First-principles data

| crystal | case | method | remark | s-projected atomic spin population (PAW sphere) [electrons] | p contribution to the atom's net spin in its projector augmented-wave (PAW) sphere [electrons] | local d spin magnetization in the PAW sphere [electrons] |
|---|---|---|---|---|---|---|
| low-density a-InGaZnO₄ (ρ = 5.53 g/cm³) | Ga atom (neighbours O at 1.80, 1.81 and 1.85 Å; nearest metal In at 2.99 Å; 2.04 Å from the defect) at an O vacancy (charge +1; the missing O was bonded to 3 In and 1 Ga; nearest metals In at 1.8 Å, Ga at 2.0 Å, In at 2.5 Å, In at 2.6 Å and Zn at 3.2 Å) | HSE06 on r²SCAN geometries | a learned potential made the glass; this form is never the stable one in HSE06 | 0.033 | 0.061 | 0.016 |